Relaxed structures from a DFT study of these cases:
- bis(ethylbenzene)molybdenum adsorbed on amorphous SiO2 with 4.1 F per nm²
- the reaction Mo(PhEt)2 → Mo(PhEt)* + PhEt (Mo(PhEt)2 = bis(ethylbenzene)molybdenum) on amorphous SiO2 with 4.1 F per nm²

They can include metastable forms and reference structures, such as a clean host or a free molecule. Learned potentials proposed many of the starting structures, and made any amorphous part.

A slab (C16F6H26MoO54Si29), relaxed in r2SCAN+rVV10 with the first 34 atoms held:
132
Lattice="12.0481 0 0 -0.1842 12.0409 0 0 0 32.5" pbc="T T F"
H 6.495 8.504 6
H 1.397 2.37 6.221
H 5.891 4.253 6.189
H 11.44 11.547 6.236
O 0.269 11.59 6.618
O 0.771 2.226 6.933
O 8.161 3.645 7.092
H 10.634 4.226 7.212
Si 6.606 3.958 7.436
Si 6.571 8.685 7.449
Si 0.771 0.764 7.654
O 7.192 10.182 7.744
H 2.94 4.14 7.884
Si 9.444 3.98 8.027
O 5.941 2.668 8.148
O 7.549 7.546 8.092
O 5.076 8.57 8.086
O 2.237 0.405 8.21
O 6.488 5.182 8.481
O 9.145 0.083 8.704
O 11.695 0.874 8.784
O 9.067 5.368 8.81
O 3.884 10.753 8.875
O 9.703 2.679 8.951
Si 7.654 6.183 8.968
Si 7.948 10.878 9
Si 3.326 0.06 9.346
Si 10.2 1.178 9.301
Si 4.285 9.267 9.312
O 8.806 9.659 9.647
O 2.968 8.441 9.835
O 6.863 11.426 10.101
O 5.329 9.28 10.562
O 2.308 11.819 10.685
Si 3.01 4.3 9.327
O 3.015 5.895 9.465
O 4.472 1.162 9.659
Si 5.356 2.516 9.661
O 4.376 3.744 9.989
O 1.792 3.597 10.133
O 7.311 6.458 10.52
Si 2.848 7.024 10.577
O 6.535 2.624 10.783
O 10.352 1.106 10.903
Si 9.184 9.483 11.222
O 1.405 6.791 11.285
O 10.66 10.033 11.498
O 11.733 3.298 11.555
O 4.129 7.036 11.587
Si 1.304 3.323 11.657
O 9.009 7.967 11.738
Si 7.102 11.497 11.71
O 9.044 3.187 11.757
Si 10.46 2.377 11.911
Si 4.971 8.397 11.923
Si 7.611 2.447 11.976
Si 7.667 7.084 11.957
Si 2.004 0.293 12.132
O 7.957 0.872 12.054
O 8.145 10.349 12.1
O 1.951 1.923 12.186
O 0.328 11.802 12.369
O 6.407 7.951 12.523
O 1.737 4.579 12.618
O 5.852 11.362 12.737
Si 1.201 6.115 12.753
Si 11.409 10.602 12.812
O 4.003 9.266 12.877
O 7.993 5.927 13.03
O 2.77 11.635 13.246
O 0.201 9.333 13.35
O 10.725 1.838 13.4
O 11.74 6.073 13.373
O 7.093 2.813 13.473
O 1.937 7.203 13.719
O 10.36 11.261 13.878
Si 3.355 10.292 13.952
Si 1.136 8.477 14.367
Si 5.894 11.383 14.38
Si 10.27 0.717 14.457
H 2.905 2.899 14.46
F 9.216 4.224 14.547
Si 8.57 5.664 14.499
O 8.743 1.061 14.847
Si 7.376 1.921 14.811
O 6.188 0.84 14.943
Si 11.322 6.475 14.906
O 9.725 6.706 14.923
O 2.244 9.539 14.861
F 7.114 10.518 14.866
O 4.538 10.747 14.945
H 5.013 4.681 15.325
H 2.311 1.507 15.375
C 2.401 2.596 15.379
H 1.394 3.021 15.367
H 5.214 7.169 15.428
O 0.077 7.797 15.402
F 7.414 5.734 15.546
F 11.143 0.87 15.754
C 4.305 5.255 15.915
F 11.669 5.279 15.864
F 7.299 2.877 16.049
C 4.422 6.667 15.975
H 4.192 2.64 16.574
C 3.188 3.076 16.598
C 3.303 4.572 16.66
C 3.531 7.417 16.784
H 3.641 8.492 16.862
C 2.4 5.34 17.446
H 2.711 2.718 17.515
C 2.509 6.752 17.51
H 7.237 4.477 18.002
H 1.629 4.833 18.016
Mo 4.518 5.86 18.091
H 1.826 7.319 18.132
H 7.366 6.965 18.16
H 5.86 2.457 18.332
C 6.555 5.013 18.651
C 6.626 6.424 18.739
C 5.543 2.786 19.326
C 5.574 4.286 19.377
H 4.513 2.442 19.462
C 5.711 7.13 19.559
H 5.755 8.21 19.618
H 7.483 2.472 20.249
C 4.667 5.006 20.201
H 6.411 1.069 20.341
C 4.732 6.418 20.293
C 6.446 2.159 20.389
H 3.907 4.464 20.753
H 4.024 6.953 20.916
H 6.139 2.465 21.391

A slab (C16F6H26MoO54Si29), relaxed in r2SCAN+rVV10 with the first 34 atoms held:
132
Lattice="12.0481 0 0 -0.1842 12.0409 0 0 0 32.5" pbc="T T F"
H 6.495 8.504 6
H 1.397 2.37 6.221
H 5.891 4.253 6.189
H 11.44 11.547 6.236
O 0.269 11.59 6.618
O 0.771 2.226 6.933
O 8.161 3.645 7.092
H 10.634 4.226 7.212
Si 6.606 3.958 7.436
Si 6.571 8.685 7.449
Si 0.771 0.764 7.654
O 7.192 10.182 7.744
H 2.94 4.14 7.884
Si 9.444 3.98 8.027
O 5.941 2.668 8.148
O 7.549 7.546 8.092
O 5.076 8.57 8.086
O 2.237 0.405 8.21
O 6.488 5.182 8.481
O 9.145 0.083 8.704
O 11.695 0.874 8.784
O 9.067 5.368 8.81
O 3.884 10.753 8.875
O 9.703 2.679 8.951
Si 7.654 6.183 8.968
Si 7.948 10.878 9
Si 3.326 0.06 9.346
Si 10.2 1.178 9.301
Si 4.285 9.267 9.312
O 8.806 9.659 9.647
O 2.968 8.441 9.835
O 6.863 11.426 10.101
O 5.329 9.28 10.562
O 2.308 11.819 10.685
Si 3.009 4.297 9.33
O 3.006 5.892 9.471
O 4.472 1.163 9.66
Si 5.359 2.517 9.661
O 4.378 3.746 9.989
O 1.798 3.591 10.144
O 7.307 6.46 10.518
Si 2.847 7.025 10.581
O 6.541 2.632 10.778
O 10.35 1.1 10.903
Si 9.19 9.479 11.219
O 1.405 6.796 11.295
O 10.675 10.011 11.482
O 11.743 3.279 11.571
O 4.128 7.038 11.588
Si 1.314 3.313 11.668
O 9.007 7.965 11.739
Si 7.107 11.495 11.707
O 9.055 3.181 11.766
Si 10.466 2.361 11.924
Si 4.97 8.401 11.924
Si 7.615 2.451 11.974
Si 7.662 7.086 11.955
Si 2.007 0.289 12.137
O 7.95 0.875 12.053
O 8.161 10.357 12.096
O 1.975 1.922 12.205
O 0.32 11.818 12.348
O 6.407 7.957 12.522
O 1.733 4.578 12.628
O 5.855 11.344 12.727
Si 1.193 6.113 12.758
Si 11.418 10.604 12.788
O 3.998 9.26 12.882
O 7.976 5.923 13.025
O 0.244 9.355 13.325
O 2.752 11.612 13.254
O 10.73 1.818 13.413
O 11.73 6.08 13.375
O 7.095 2.823 13.469
O 1.934 7.192 13.735
O 10.352 11.238 13.848
Si 3.359 10.284 13.968
Si 1.14 8.488 14.36
Si 5.904 11.375 14.369
Si 10.256 0.683 14.452
Si 8.545 5.681 14.502
H 3.384 2.355 14.604
F 9.205 4.25 14.57
O 8.729 1.043 14.82
Si 7.374 1.92 14.8
O 6.186 0.838 14.914
H 1.105 3.371 14.898
Si 11.292 6.508 14.897
O 9.696 6.74 14.9
O 2.271 9.505 14.89
F 7.128 10.52 14.858
O 4.552 10.742 14.944
O 0.062 7.824 15.386
C 2.854 2.247 15.545
F 7.383 5.756 15.543
C 1.568 2.823 15.71
H 4.808 5.444 15.718
F 11.089 0.783 15.775
F 11.628 5.335 15.885
F 7.316 2.862 16.048
H 2.519 6.388 16.053
H 4.444 1.126 16.507
C 3.455 1.552 16.623
C 4.306 5.329 16.672
C 3.01 5.867 16.865
C 0.894 2.701 16.95
H 11.965 3.148 17.079
Mo 2.919 3.645 17.341
H 5.928 4.207 17.573
C 4.942 4.629 17.726
C 2.789 1.419 17.869
H 3.288 10.783 17.859
C 1.5 1.997 18.017
C 2.355 5.71 18.111
H 1.357 6.108 18.253
H 1.829 10.987 18.828
C 2.908 11.159 18.812
C 3.406 0.608 18.97
H 4.49 0.759 18.966
H 0.986 1.913 18.968
C 4.294 4.453 18.978
C 2.997 5.007 19.159
H 3.359 10.571 19.613
H 5.649 2.981 19.701
H 3.04 0.967 19.936
C 4.995 3.758 20.108
H 2.49 4.872 20.109
H 6.573 5.229 20.347
H 4.255 3.251 20.735
C 5.814 4.734 20.955
H 5.174 5.508 21.381
H 6.317 4.219 21.776

A slab (C16F6H26MoO54Si29), relaxed in r2SCAN+rVV10 with the first 34 atoms held:
132
Lattice="12.0481 0 0 -0.1842 12.0409 0 0 0 32.5" pbc="T T F"
H 6.495 8.504 6
H 1.397 2.37 6.221
H 5.891 4.253 6.189
H 11.44 11.547 6.236
O 0.269 11.59 6.618
O 0.771 2.226 6.933
O 8.161 3.645 7.092
H 10.634 4.226 7.212
Si 6.606 3.958 7.436
Si 6.571 8.685 7.449
Si 0.771 0.764 7.654
O 7.192 10.182 7.744
H 2.94 4.14 7.884
Si 9.444 3.98 8.027
O 5.941 2.668 8.148
O 7.549 7.546 8.092
O 5.076 8.57 8.086
O 2.237 0.405 8.21
O 6.488 5.182 8.481
O 9.145 0.083 8.704
O 11.695 0.874 8.784
O 9.067 5.368 8.81
O 3.884 10.753 8.875
O 9.703 2.679 8.951
Si 7.654 6.183 8.968
Si 7.948 10.878 9
Si 3.326 0.06 9.346
Si 10.2 1.178 9.301
Si 4.285 9.267 9.312
O 8.806 9.659 9.647
O 2.968 8.441 9.835
O 6.863 11.426 10.101
O 5.329 9.28 10.562
O 2.308 11.819 10.685
Si 3.012 4.298 9.329
O 3.001 5.892 9.473
O 4.469 1.165 9.66
Si 5.359 2.516 9.663
O 4.383 3.75 9.987
O 1.804 3.584 10.142
O 7.303 6.455 10.518
Si 2.844 7.026 10.581
O 6.53 2.621 10.795
O 10.343 1.093 10.901
Si 9.185 9.474 11.221
O 1.401 6.8 11.293
O 11.727 3.279 11.531
O 10.668 10.007 11.498
O 4.126 7.041 11.584
Si 1.295 3.312 11.658
O 9.002 7.958 11.734
Si 7.107 11.492 11.709
O 9.044 3.183 11.755
Si 10.455 2.367 11.906
Si 4.969 8.401 11.922
Si 7.613 2.44 11.983
Si 7.656 7.082 11.956
Si 2.001 0.289 12.134
O 7.962 0.867 12.052
O 8.154 10.349 12.098
O 1.95 1.922 12.21
O 0.319 11.806 12.344
O 6.403 7.957 12.522
O 1.685 4.574 12.626
O 5.858 11.356 12.736
Si 1.174 6.118 12.754
Si 11.42 10.596 12.8
H 4.673 4.316 12.92
O 3.998 9.269 12.874
O 7.969 5.927 13.033
O 0.242 9.348 13.341
O 2.745 11.621 13.261
O 10.731 1.832 13.394
O 11.71 6.107 13.366
O 7.118 2.794 13.489
O 1.927 7.183 13.737
C 4.535 4.686 13.94
H 3.849 5.531 13.907
O 10.374 11.248 13.872
Si 3.358 10.287 13.962
H 5.493 5.065 14.293
H 3.14 3.102 14.432
Si 1.144 8.478 14.372
Si 5.914 11.362 14.379
Si 10.288 0.704 14.45
Si 8.546 5.709 14.51
F 9.197 4.275 14.586
Si 7.403 1.904 14.827
F 7.123 10.475 14.848
O 8.768 1.04 14.854
C 4.011 3.595 14.873
Si 11.284 6.518 14.896
O 9.692 6.776 14.893
O 2.278 9.501 14.884
O 4.547 10.75 14.942
O 6.229 0.809 14.958
H 4.768 2.819 14.998
O 0.069 7.817 15.401
F 7.4 5.808 15.568
F 11.172 0.861 15.737
F 11.587 5.317 15.861
H 1.515 3.68 16.009
F 7.339 2.861 16.063
C 3.624 4.14 16.222
H 1.933 0.381 16.379
C 2.269 4.134 16.645
H 4.341 0.555 16.835
H 5.644 4.706 16.777
C 4.603 4.712 17.076
H 0.503 10.417 17.231
C 1.68 0.3 17.442
H 0.744 0.843 17.581
H 2.216 10.299 17.658
C 4.102 0.978 17.804
C 1.302 10.872 17.822
C 1.893 4.689 17.894
H 6.148 1.571 18.236
H 0.855 4.666 18.205
C 2.755 0.96 18.255
Mo 3.508 3.123 18.268
C 4.234 5.271 18.326
C 5.126 1.553 18.597
C 2.877 5.264 18.734
H 1.033 10.779 18.876
H 4.993 5.695 18.973
C 2.452 1.535 19.516
H 2.597 5.674 19.697
H 1.424 1.54 19.863
C 4.81 2.129 19.85
C 3.468 2.127 20.308
H 5.588 2.586 20.45
H 3.219 2.579 21.261

A slab (C16F6H26MoO54Si29), relaxed in r2SCAN+rVV10 with the first 34 atoms held:
132
Lattice="12.0481 0 0 -0.1842 12.0409 0 0 0 32.5" pbc="T T F"
H 6.495 8.504 6
H 1.397 2.37 6.221
H 5.891 4.253 6.189
H 11.44 11.547 6.236
O 0.269 11.59 6.618
O 0.771 2.226 6.933
O 8.161 3.645 7.092
H 10.634 4.226 7.212
Si 6.606 3.958 7.436
Si 6.571 8.685 7.449
Si 0.771 0.764 7.654
O 7.192 10.182 7.744
H 2.94 4.14 7.884
Si 9.444 3.98 8.027
O 5.941 2.668 8.148
O 7.549 7.546 8.092
O 5.076 8.57 8.086
O 2.237 0.405 8.21
O 6.488 5.182 8.481
O 9.145 0.083 8.704
O 11.695 0.874 8.784
O 9.067 5.368 8.81
O 3.884 10.753 8.875
O 9.703 2.679 8.951
Si 7.654 6.183 8.968
Si 7.948 10.878 9
Si 3.326 0.06 9.346
Si 10.2 1.178 9.301
Si 4.285 9.267 9.312
O 8.806 9.659 9.647
O 2.968 8.441 9.835
O 6.863 11.426 10.101
O 5.329 9.28 10.562
O 2.308 11.819 10.685
Si 3.01 4.3 9.327
O 3.016 5.895 9.465
O 4.472 1.162 9.659
Si 5.357 2.516 9.661
O 4.376 3.744 9.989
O 1.792 3.597 10.133
O 7.312 6.458 10.52
Si 2.849 7.024 10.577
O 6.534 2.624 10.784
O 10.353 1.106 10.903
Si 9.184 9.483 11.222
O 1.406 6.791 11.285
O 10.66 10.035 11.495
O 11.733 3.299 11.556
O 4.129 7.036 11.587
Si 1.305 3.324 11.657
O 9.01 7.967 11.739
Si 7.102 11.496 11.709
O 9.044 3.187 11.756
Si 10.461 2.377 11.911
Si 4.971 8.397 11.923
Si 7.612 2.446 11.976
Si 7.668 7.084 11.958
Si 2.005 0.294 12.132
O 7.957 0.872 12.054
O 8.145 10.349 12.1
O 1.951 1.924 12.187
O 0.331 11.8 12.371
O 6.408 7.951 12.523
O 1.739 4.579 12.617
O 5.852 11.361 12.737
Si 1.204 6.116 12.754
Si 11.41 10.601 12.81
O 4.002 9.266 12.876
O 7.993 5.927 13.031
O 2.774 11.64 13.245
O 0.198 9.328 13.345
O 10.726 1.836 13.399
O 11.743 6.072 13.374
O 7.096 2.813 13.474
O 1.939 7.204 13.72
Si 3.355 10.295 13.949
O 10.361 11.259 13.877
Si 1.136 8.478 14.365
Si 5.895 11.382 14.379
Si 10.271 0.715 14.456
H 2.966 2.903 14.463
F 9.234 4.22 14.53
Si 8.58 5.656 14.495
O 8.744 1.058 14.846
Si 7.378 1.919 14.812
O 6.189 0.839 14.942
Si 11.326 6.476 14.907
O 9.728 6.703 14.922
O 2.239 9.546 14.856
F 7.114 10.516 14.866
O 4.538 10.747 14.945
H 1.433 3.063 15.327
H 5.052 4.679 15.318
H 2.332 1.54 15.395
C 2.435 2.628 15.376
H 5.302 7.165 15.387
O 0.078 7.799 15.401
F 7.431 5.709 15.55
F 11.145 0.868 15.752
C 4.349 5.276 15.891
F 11.675 5.281 15.867
C 4.495 6.687 15.932
F 7.303 2.874 16.05
H 4.193 2.681 16.62
C 3.193 3.127 16.605
C 3.327 4.625 16.635
C 3.605 7.469 16.712
H 3.735 8.542 16.773
C 2.432 5.423 17.399
C 2.565 6.835 17.438
H 2.687 2.799 17.516
H 7.217 4.418 18.047
H 1.647 4.94 17.971
H 1.888 7.425 18.045
Mo 4.549 5.914 18.058
H 7.444 6.906 18.138
C 6.547 5.001 18.666
C 6.674 6.409 18.717
H 5.415 3.28 19.349
C 5.522 4.358 19.403
C 5.777 7.17 19.506
H 5.865 8.25 19.539
C 4.615 5.107 20.2
C 4.758 6.518 20.246
H 3.235 3.514 20.499
H 4.062 7.103 20.838
C 3.567 4.414 21.024
H 2.695 5.066 21.119
H 4.953 3.376 22.334
C 4.091 4.041 22.412
H 3.324 3.536 23
H 4.409 4.931 22.958

A slab (C16F6H26MoO54Si29), relaxed in r2SCAN+rVV10 with the first 34 atoms held:
132
Lattice="12.0481 0 0 -0.1842 12.0409 0 0 0 32.5" pbc="T T F"
H 6.495 8.504 6
H 1.397 2.37 6.221
H 5.891 4.253 6.189
H 11.44 11.547 6.236
O 0.269 11.59 6.618
O 0.771 2.226 6.933
O 8.161 3.645 7.092
H 10.634 4.226 7.212
Si 6.606 3.958 7.436
Si 6.571 8.685 7.449
Si 0.771 0.764 7.654
O 7.192 10.182 7.744
H 2.94 4.14 7.884
Si 9.444 3.98 8.027
O 5.941 2.668 8.148
O 7.549 7.546 8.092
O 5.076 8.57 8.086
O 2.237 0.405 8.21
O 6.488 5.182 8.481
O 9.145 0.083 8.704
O 11.695 0.874 8.784
O 9.067 5.368 8.81
O 3.884 10.753 8.875
O 9.703 2.679 8.951
Si 7.654 6.183 8.968
Si 7.948 10.878 9
Si 3.326 0.06 9.346
Si 10.2 1.178 9.301
Si 4.285 9.267 9.312
O 8.806 9.659 9.647
O 2.968 8.441 9.835
O 6.863 11.426 10.101
O 5.329 9.28 10.562
O 2.308 11.819 10.685
Si 3.012 4.296 9.329
O 3.008 5.891 9.469
O 4.47 1.164 9.659
Si 5.359 2.516 9.662
O 4.382 3.748 9.988
O 1.804 3.586 10.144
O 7.312 6.459 10.519
Si 2.847 7.024 10.578
O 6.535 2.623 10.785
O 10.347 1.097 10.902
Si 9.176 9.484 11.224
O 1.402 6.796 11.284
O 10.653 10.033 11.497
O 11.739 3.277 11.552
O 4.127 7.036 11.588
O 9.049 3.183 11.745
Si 1.308 3.312 11.665
O 9.009 7.968 11.742
Si 7.096 11.502 11.708
Si 10.459 2.367 11.911
Si 4.976 8.394 11.922
Si 7.615 2.449 11.978
Si 7.672 7.076 11.96
Si 2 0.29 12.133
O 7.956 0.873 12.058
O 8.133 10.349 12.1
O 1.968 1.923 12.214
O 0.31 11.826 12.343
O 6.409 7.942 12.524
O 1.714 4.578 12.626
Si 1.177 6.115 12.745
O 5.831 11.381 12.718
Si 11.408 10.617 12.797
O 4.009 9.257 12.885
O 8.007 5.913 13.02
O 11.709 6.096 13.348
O 0.24 9.366 13.32
O 2.736 11.607 13.255
O 10.72 1.828 13.399
O 7.111 2.828 13.476
O 1.919 7.188 13.729
O 10.363 11.255 13.877
Si 3.356 10.279 13.962
Si 1.126 8.485 14.35
Si 5.882 11.415 14.36
Si 10.261 0.71 14.459
F 9.293 4.187 14.471
Si 8.574 5.595 14.483
O 8.734 1.05 14.842
Si 7.378 1.933 14.817
H 4.056 5.115 14.75
F 7.131 10.574 14.818
O 6.172 0.868 14.927
Si 11.302 6.481 14.891
O 2.266 9.497 14.881
O 4.54 10.763 14.938
O 9.7 6.656 14.953
H 2.641 4.214 15.322
O 0.037 7.825 15.367
F 7.403 5.543 15.504
H 4.671 7.831 15.489
C 3.571 4.695 15.636
F 11.134 0.86 15.755
F 11.743 5.305 15.837
H 4.232 3.926 16.042
F 7.324 2.87 16.065
H 6.847 8.848 16.204
H 2.645 6.546 16.252
C 5.174 7.475 16.385
C 3.305 5.784 16.678
C 6.403 8.053 16.787
C 4.574 6.436 17.144
H 2.976 10.278 17.358
H 2.778 5.359 17.536
H 1.484 8.261 17.496
C 7.048 7.593 17.961
H 5.141 11.268 18.105
C 5.236 5.981 18.315
H 7.979 8.048 18.281
C 3.44 9.931 18.275
Mo 4.936 8.237 18.509
C 1.487 8.347 18.586
H 0.41 10.231 18.628
C 6.464 6.554 18.725
H 11.412 8.806 18.679
C 4.67 10.489 18.695
H 4.784 5.193 18.908
H 1.371 7.332 18.978
C 2.812 8.899 19.025
C 0.312 9.22 19.028
H 6.948 6.207 19.63
C 5.293 10.018 19.878
H 0.271 9.297 20.116
C 3.439 8.447 20.216
H 6.243 10.432 20.194
C 4.672 8.999 20.642
H 2.974 7.656 20.794
H 5.148 8.63 21.543

A slab (C16F6H26MoO54Si29), relaxed in r2SCAN+rVV10 with the first 34 atoms held:
132
Lattice="12.0481 0 0 -0.1842 12.0409 0 0 0 32.5" pbc="T T F"
H 6.495 8.504 6
H 1.397 2.37 6.221
H 5.891 4.253 6.189
H 11.44 11.547 6.236
O 0.269 11.59 6.618
O 0.771 2.226 6.933
O 8.161 3.645 7.092
H 10.634 4.226 7.212
Si 6.606 3.958 7.436
Si 6.571 8.685 7.449
Si 0.771 0.764 7.654
O 7.192 10.182 7.744
H 2.94 4.14 7.884
Si 9.444 3.98 8.027
O 5.941 2.668 8.148
O 7.549 7.546 8.092
O 5.076 8.57 8.086
O 2.237 0.405 8.21
O 6.488 5.182 8.481
O 9.145 0.083 8.704
O 11.695 0.874 8.784
O 9.067 5.368 8.81
O 3.884 10.753 8.875
O 9.703 2.679 8.951
Si 7.654 6.183 8.968
Si 7.948 10.878 9
Si 3.326 0.06 9.346
Si 10.2 1.178 9.301
Si 4.285 9.267 9.312
O 8.806 9.659 9.647
O 2.968 8.441 9.835
O 6.863 11.426 10.101
O 5.329 9.28 10.562
O 2.308 11.819 10.685
Si 3.012 4.296 9.329
O 3.015 5.891 9.464
O 4.473 1.162 9.66
Si 5.359 2.515 9.661
O 4.38 3.745 9.99
O 1.801 3.591 10.145
O 7.309 6.458 10.519
Si 2.85 7.022 10.574
O 6.543 2.63 10.775
O 10.35 1.1 10.904
Si 9.188 9.48 11.22
O 1.405 6.788 11.278
O 10.672 10.015 11.487
O 11.745 3.275 11.572
O 4.128 7.036 11.586
Si 1.316 3.311 11.669
O 9.008 7.965 11.738
Si 7.105 11.496 11.708
O 9.055 3.182 11.767
Si 10.465 2.362 11.924
Si 4.971 8.398 11.922
Si 7.615 2.451 11.973
Si 7.664 7.084 11.956
Si 2.006 0.286 12.138
O 7.953 0.875 12.052
O 8.155 10.355 12.097
O 1.976 1.92 12.21
O 0.319 11.816 12.352
O 6.407 7.953 12.522
O 1.732 4.577 12.628
Si 1.191 6.113 12.743
O 5.853 11.354 12.73
Si 11.412 10.606 12.795
O 4.002 9.257 12.883
O 7.983 5.924 13.028
O 0.229 9.356 13.342
O 2.751 11.605 13.252
O 10.724 1.821 13.415
O 11.727 6.086 13.355
O 7.086 2.824 13.463
O 1.932 7.196 13.714
O 10.343 11.244 13.85
Si 3.359 10.279 13.968
Si 1.139 8.483 14.359
Si 5.898 11.385 14.372
Si 10.242 0.689 14.453
Si 8.553 5.68 14.503
F 9.204 4.243 14.568
O 8.715 1.051 14.82
Si 7.359 1.928 14.8
H 3.553 2.032 14.789
O 6.17 0.848 14.921
H 1.29 3.12 14.859
Si 11.305 6.492 14.886
O 9.711 6.729 14.906
O 2.272 9.498 14.887
F 7.127 10.537 14.861
O 4.55 10.742 14.944
O 0.077 7.801 15.389
F 7.399 5.765 15.55
C 2.967 2.016 15.702
C 1.69 2.632 15.742
H 5.054 5.081 15.719
H 2.802 6.158 15.748
F 11.069 0.788 15.78
F 11.655 5.301 15.848
F 7.302 2.878 16.041
C 4.476 5.103 16.634
C 3.198 5.713 16.653
H 4.465 0.938 16.849
C 3.487 1.4 16.869
C 0.945 2.639 16.946
H -0.025 3.12 16.975
Mo 2.97 3.564 17.365
H 5.968 4.048 17.803
C 4.993 4.518 17.816
C 2.433 5.72 17.844
H 1.444 6.166 17.849
C 2.731 1.408 18.067
C 1.454 2.027 18.121
H 11.07 0.763 18.545
H 3.137 0.95 18.963
C 4.225 4.533 19.005
C 2.934 5.125 19.035
H 0.116 11.866 19.312
C 11.762 0.742 19.389
C 0.625 1.971 19.371
H 0.021 2.88 19.444
H 4.616 4.071 19.906
H 1.08 5.171 20.077
H 1.286 1.959 20.242
H 11.179 0.697 20.31
C 2.149 5.201 20.311
H 2.264 7.36 20.503
H 2.363 4.319 20.922
C 2.47 6.471 21.101
H 3.525 6.497 21.379
H 1.875 6.53 22.015

A slab (C8F6H16MoO54Si29), relaxed in r2SCAN+rVV10 with the first 34 atoms held:
114
Lattice="12.0481 0 0 -0.1842 12.0409 0 0 0 32.5" pbc="T T F"
H 6.495 8.504 6
H 1.397 2.37 6.221
H 5.891 4.253 6.189
H 11.44 11.547 6.236
O 0.269 11.591 6.618
O 0.771 2.226 6.933
O 8.161 3.645 7.092
H 10.633 4.226 7.212
Si 6.606 3.958 7.436
Si 6.571 8.685 7.449
Si 0.771 0.764 7.654
O 7.192 10.182 7.744
H 2.94 4.14 7.884
Si 9.444 3.98 8.027
O 5.941 2.668 8.148
O 7.549 7.546 8.092
O 5.076 8.57 8.086
O 2.237 0.405 8.21
O 6.488 5.182 8.481
O 9.145 0.083 8.704
O 11.695 0.874 8.784
O 9.067 5.368 8.81
O 3.884 10.753 8.875
O 9.703 2.679 8.951
Si 7.654 6.183 8.968
Si 7.948 10.878 9.001
Si 3.326 0.06 9.347
Si 10.2 1.178 9.301
Si 4.285 9.267 9.312
O 8.806 9.659 9.647
O 2.968 8.441 9.835
O 6.863 11.426 10.101
O 5.329 9.28 10.562
O 2.308 11.819 10.685
Si 3.023 4.3 9.326
O 3.048 5.896 9.45
O 4.473 1.161 9.658
Si 5.361 2.512 9.66
O 4.386 3.743 9.992
O 1.809 3.603 10.143
O 7.317 6.442 10.527
Si 2.85 7.018 10.563
O 6.542 2.618 10.778
O 10.35 1.103 10.902
O 1.392 6.759 11.232
Si 9.178 9.48 11.225
O 11.743 3.293 11.545
O 10.654 10.022 11.508
O 4.115 7.043 11.591
O 9.052 3.191 11.737
Si 1.314 3.32 11.663
O 9.001 7.962 11.745
Si 7.1 11.501 11.71
Si 10.466 2.379 11.903
Si 4.957 8.407 11.926
Si 7.622 2.449 11.968
Si 7.655 7.086 11.961
Si 1.995 0.288 12.134
O 7.962 0.874 12.061
O 8.137 10.347 12.1
O 1.958 1.923 12.204
O 0.307 11.816 12.345
O 6.398 7.956 12.51
O 1.729 4.582 12.628
Si 1.182 6.12 12.714
O 5.846 11.378 12.729
Si 11.398 10.618 12.813
O 3.998 9.291 12.869
O 7.956 5.944 13.069
O 11.72 6.08 13.336
O 2.73 11.618 13.26
O 10.724 1.849 13.396
O 0.193 9.368 13.381
O 7.116 2.838 13.464
O 1.907 7.231 13.651
O 10.343 11.279 13.872
Si 3.352 10.289 13.972
H 4.473 6.253 14.172
F 9.317 4.198 14.434
Si 1.14 8.486 14.363
Si 5.883 11.409 14.372
Si 10.268 0.734 14.458
Si 8.634 5.616 14.471
Si 7.378 1.941 14.804
O 6.187 0.87 14.924
O 8.747 1.09 14.861
Si 11.349 6.46 14.886
O 9.747 6.678 14.934
O 2.261 9.513 14.884
F 7.109 10.552 14.86
O 4.526 10.798 14.942
H 5.923 8.166 14.979
C 4.401 6.607 15.197
O 0.098 7.774 15.396
F 7.557 5.537 15.623
C 5.201 7.705 15.645
F 11.15 0.882 15.748
H 2.982 5.056 15.799
F 11.723 5.245 15.81
F 7.29 2.906 16.039
C 3.545 5.929 16.124
Mo 5.574 5.98 16.874
C 5.166 8.096 17.019
H 5.826 8.881 17.374
C 3.504 6.314 17.503
H 0.752 6.432 17.825
C 4.313 7.406 17.934
H 2.433 4.574 18.118
C 2.635 5.584 18.489
C 1.314 6.312 18.751
H 4.338 7.662 18.99
H 1.499 7.308 19.157
H 3.175 5.47 19.436
H 0.691 5.763 19.46

A molecule (C8H10), relaxed in r2SCAN+rVV10:
18
C8H10
C 0.177 0.169 2.521
C -0.557 0.909 1.4
C -0.253 0.324 0.049
C -0.96 -0.783 -0.421
C -0.653 -1.359 -1.646
C 0.371 -0.835 -2.426
C 1.082 0.268 -1.971
C 0.771 0.841 -0.744
H -0.059 0.597 3.496
H -0.105 -0.886 2.534
H 1.257 0.221 2.375
H -0.272 1.965 1.413
H -1.634 0.868 1.582
H -1.763 -1.194 0.183
H -1.217 -2.216 -1.996
H 0.609 -1.281 -3.384
H 1.88 0.686 -2.574
H 1.327 1.705 -0.394
